Computed values

Q: What does r2SCAN meta-GGA give for MgAgAu (Imm2)?
A: The 450 nm reflectance is 57 %, the 550 nm reflectance is 88 %, the 633 nm reflectance is 90 % and the 650 nm reflectance is 90 %.

Q: What does r2SCAN meta-GGA give for Mg₆ZnIn (P4/mmm)?
A: The 450 nm reflectance is 84 %, the 550 nm reflectance is 83 %, the 633 nm reflectance is 88 % and the 650 nm reflectance is 89 %.

Task: estimate the r2SCAN meta-GGA result for Ca₂Rh₅GaGe₂ (P4/mbm).
Answer: 450 nm reflectance 43 %, 550 nm reflectance 53 %, 633 nm reflectance 55 % and 650 nm reflectance 54 %

Task: estimate the r2SCAN meta-GGA result for Ag₈Ga₂Al (C2/m).
Answer: 450 nm reflectance 68 %, 550 nm reflectance 74 %, 633 nm reflectance 76 % and 650 nm reflectance 77 %

Q: What does r2SCAN meta-GGA give for NaCu3MnS4 (P-43m)?
A: The 450 nm reflectance is 28 %, the 550 nm reflectance is 17 %, the 633 nm reflectance is 15 % and the 650 nm reflectance is 16 %.

Task: estimate the r2SCAN meta-GGA result for ordered YIn₀.₅Ga₄.₅ (P4/mmm).
Answer: 450 nm reflectance 79 %, 550 nm reflectance 81 %, 633 nm reflectance 81 % and 650 nm reflectance 81 %

Task: estimate the r2SCAN meta-GGA result for Pd₂Pt₂SeS₃ (P4̄m2).
Answer: 450 nm reflectance 44 %, 550 nm reflectance 42 %, 633 nm reflectance 44 % and 650 nm reflectance 45 %

Task: estimate the r2SCAN meta-GGA result for Sr2In (Pnma).
Answer: 450 nm reflectance 49 %, 550 nm reflectance 58 %, 633 nm reflectance 54 % and 650 nm reflectance 53 %

Q: What does r2SCAN meta-GGA give for Ta5VFe4 (P4/mmm)?
A: The 450 nm reflectance is 55 %, the 550 nm reflectance is 54 %, the 633 nm reflectance is 57 % and the 650 nm reflectance is 57 %.

Q: What does r²SCAN+rVV10 give for Sr₄SbP₂ (I4̄2d)?
A: The 450 nm reflectance is 36 %, the 550 nm reflectance is 23 %, the 633 nm reflectance is 17 % and the 650 nm reflectance is 16 %.

Q: What does r2SCAN meta-GGA give for Pd₂AgAu₅ (Pbam)?
A: The 450 nm reflectance is 53 %, the 550 nm reflectance is 51 %, the 633 nm reflectance is 61 % and the 650 nm reflectance is 62 %.

Task: estimate the r2SCAN meta-GGA result for Sr₃Pt₃Sn (Cmcm).
Answer: 450 nm reflectance 38 %, 550 nm reflectance 46 %, 633 nm reflectance 50 % and 650 nm reflectance 50 %

Q: What does r2SCAN meta-GGA give for NbNiAuZn (P4mm)?
A: The 450 nm reflectance is 43 %, the 550 nm reflectance is 53 %, the 633 nm reflectance is 59 % and the 650 nm reflectance is 59 %.

Q: What does r2SCAN meta-GGA give for Nb₂Fe₃Rh (P6₃/mmc)?
A: The 450 nm reflectance is 57 %, the 550 nm reflectance is 60 %, the 633 nm reflectance is 61 % and the 650 nm reflectance is 62 %.

Task: estimate the r2SCAN meta-GGA result for Mg₂Au₈Zn (Immm).
Answer: 450 nm reflectance 64 %, 550 nm reflectance 75 %, 633 nm reflectance 83 % and 650 nm reflectance 84 %

Q: What does r2SCAN meta-GGA give for MoAl₅ (R3̄c)?
A: The 450 nm reflectance is 52 %, the 550 nm reflectance is 53 %, the 633 nm reflectance is 54 % and the 650 nm reflectance is 55 %.

Task: estimate the r2SCAN meta-GGA result for TiPdAl₅ (P4/mmm).
Answer: 450 nm reflectance 45 %, 550 nm reflectance 50 %, 633 nm reflectance 50 % and 650 nm reflectance 51 %

Task: estimate the r2SCAN meta-GGA result for Zr₃Ti₄ (P6₃/m).
Answer: 450 nm reflectance 60 %, 550 nm reflectance 59 %, 633 nm reflectance 61 % and 650 nm reflectance 60 %

Q: What does r2SCAN meta-GGA give for MgTi₆S₁₂ (C2/m)?
A: The 450 nm reflectance is 24 %, the 550 nm reflectance is 36 %, the 633 nm reflectance is 38 % and the 650 nm reflectance is 37 %.

Q: What does r2SCAN meta-GGA give for MgHf₂Pt₃ (Imma)?
A: The 450 nm reflectance is 32 %, the 550 nm reflectance is 45 %, the 633 nm reflectance is 55 % and the 650 nm reflectance is 57 %.

Q: What does r²SCAN+rVV10 give for BaSrGa (I4mm)?
A: The 450 nm reflectance is 49 %, the 550 nm reflectance is 56 %, the 633 nm reflectance is 57 % and the 650 nm reflectance is 57 %.

Q: What does r2SCAN meta-GGA give for Ca₂Au₄Ga₃Sn (P4̄m2)?
A: The 450 nm reflectance is 54 %, the 550 nm reflectance is 67 %, the 633 nm reflectance is 68 % and the 650 nm reflectance is 69 %.

Task: estimate the r2SCAN meta-GGA result for Y₃Mg (Immm).
Answer: 450 nm reflectance 57 %, 550 nm reflectance 58 %, 633 nm reflectance 56 % and 650 nm reflectance 55 %

Q: What does r2SCAN meta-GGA give for NbAgZn₂ (P4/mmm)?
A: The 450 nm reflectance is 46 %, the 550 nm reflectance is 48 %, the 633 nm reflectance is 52 % and the 650 nm reflectance is 53 %.

Q: What does r2SCAN meta-GGA give for Ca₂Au₄Al₃Ge (P4̄m2)?
A: The 450 nm reflectance is 60 %, the 550 nm reflectance is 71 %, the 633 nm reflectance is 75 % and the 650 nm reflectance is 75 %.

Task: estimate the r2SCAN meta-GGA result for ScCu₃Si₂ (Immm).
Answer: 450 nm reflectance 55 %, 550 nm reflectance 51 %, 633 nm reflectance 54 % and 650 nm reflectance 54 %

Task: estimate the r2SCAN meta-GGA result for MoNiRu₂ (P4/mmm).
Answer: 450 nm reflectance 71 %, 550 nm reflectance 70 %, 633 nm reflectance 72 % and 650 nm reflectance 72 %

Q: What does r2SCAN meta-GGA give for Au₃Zn₂Sn₂ (C2/m)?
A: The 450 nm reflectance is 69 %, the 550 nm reflectance is 69 %, the 633 nm reflectance is 73 % and the 650 nm reflectance is 75 %.

Task: estimate the r2SCAN meta-GGA result for La₂PdCu₆Al₃ (P2/m).
Answer: 450 nm reflectance 48 %, 550 nm reflectance 47 %, 633 nm reflectance 57 % and 650 nm reflectance 60 %

Q: What does r2SCAN meta-GGA give for Au₆Zn₁₂Ga (R3̄)?
A: The 450 nm reflectance is 73 %, the 550 nm reflectance is 73 %, the 633 nm reflectance is 71 % and the 650 nm reflectance is 70 %.

Task: estimate the r2SCAN meta-GGA result for TaNbMoRh (P4mm).
Answer: 450 nm reflectance 58 %, 550 nm reflectance 64 %, 633 nm reflectance 63 % and 650 nm reflectance 62 %

Task: estimate the r²SCAN+rVV10 result for SrLa4Bi5 (Immm).
Answer: 450 nm reflectance 36 %, 550 nm reflectance 31 %, 633 nm reflectance 32 % and 650 nm reflectance 32 %